Within r²SCAN+rVV10, ordered Mg0.75Cd0.25Sb [P21, No. 4] is found to have a density ρ of 4.91 g/cm^3, an E_hull (compound itself excluded from the hull) of 36 meV/atom and a cohesive energy of the solid of 2.54 eV atom⁻¹.